Computed values

When C10H10Br2N2 (P-1, No. 2) (pressurized to 1 GPa) is calculated with HSE06+D3(BJ) (remark: doubtful), the direction-averaged hole mass m_h (harmonic mean) is 3.994 m₀.